Computed values

EAM (force field) predicts that PtNi2Fe3 in P3m1, trigonal has a bulk modulus of 192 GPa. DFT (r2SCAN) predicts that Pb4SSeTe2 in Pmm2, orthorhombic ((001)-plane biaxial strain: +1.6%, cell clamped out of plane) has a hole mass (harmonic mean over directions) of 0.145 m_e. DFT (PBE) predicts that Sc2InN3 in P-3m1, trigonal ((0001) plane strained biaxially by +2.4%) has a strain normal to the (0001) plane of -1.167 %. PBE0@PBE predicts that ZrSi2O6 in C222, orthorhombic (strained +1.5% in shear between [001] and [100]) has a calculated smallest direct gap of 7.720 eV. PBE+D3(BJ) predicts that TaPt3S6Se2 in P2/m, monoclinic has a volume of 18.9 Å³/atom. DFT (r2SCAN) gives In5GaN6 in P3m1 (-1% uniaxial strain along [11-20]) a calculated smallest direct gap of 0.152 eV. DFT (r2SCAN) gives AuCuO in Cmme (on the lattice of InCuO) a calculated band gap of 0.00 eV. rev-vdW-DF2 gives a sheet of Bi3SbTe6 (+2% uniaxial strain along a shortest lattice vector) (remark: doubtful) an electron affinity of 4.71 eV. DFT (PBEsol) gives an isolated sheet of As2Se3 (under an in-plane biaxial strain of +1.6%) a lowest optical phonon at the zone centre (negative if imaginary) of 24.47 cm⁻¹. DFT (PBEsol) gives MnCoPtNi in Imma a density of states within about 0.2 eV of the Fermi level of 1.216 states/eV per atom and a largest spin moment on one atom of 3.006 μB. RPBE predicts that Mn2ZrTiO6 in R3 (remark: not the ground state) has a largest spin moment on one atom of 4.339 μB. DFT (LDA) gives CdSnSe2 in P4mm, tetragonal a mean Fermi velocity of 4.254 10⁵ m/s. DFT (PBE) gives Ag6SnSb in Pmm2, orthorhombic ((001) plane strained biaxially by +2%) a density of states within about 0.2 eV of the Fermi level of 0.266 states/eV per atom and a mean in-plane stress, positive in tension of 1.678 GPa. GFN1-xTB (tight binding) gives HfTi4N5 in Immm, orthorhombic (16 GPa) a volume of 8.8 Å³/atom. PBE+D3(BJ) gives Ga4TeSe3 in P2/m a volume of 25.9 Å³/atom. DFT (PBEsol) gives Ti8Si5Ge3 in Pm (-1% biaxial strain in the (001) plane) a density of states within about 0.4 eV of the Fermi level of 0.564 states/eV per atom, an energy relative to the unstrained cell of 2.116 meV/atom and a mean in-plane stress, positive in tension of -2.176 GPa. DFT (PBE) gives Pb2SeTe in Imma, orthorhombic a volume of 32.6 Å³/atom. DFT (PBEsol) gives KZnLaH6 in P3m1, trigonal (strained +4.5% in shear between [0001] and [1-100]) a static permittivity of 25.2. DFT (LDA) gives Ga2PAs in Ima2, orthorhombic a calculated band gap of 1.02 eV. When GaP0.5As0.5 (alloy, F-43m) is measured, the band gap is 2.05 eV. DFT (PBEsol) predicts that NbMoTiVSi4 in Pmm2, orthorhombic has a longest distance from Si to its first shell of neighbours of 3.085 Å. rSCAN gives FePtPdNi in Pmmm (-3.6% biaxial strain in the (001) plane) a net moment of 1.26 μB/atom. DFT (PBE) predicts that YNi2Si2 in I4/mmm, tetragonal has a density of states within about 0.2 eV of the Fermi level of 0.635 states/eV per atom. DFT (LDA) gives Mg2CdZn2O5 in R3m, rhombohedral (uniaxial [11-20] strain of +2%) a hole mass (harmonic mean over directions) of 0.890 m_e. PET-OMAD-S (machine-learned potential) gives Cd2Os2O7 in Fd-3m (-2% uniaxial strain along [111]) a volume of 11.8 Å³/atom.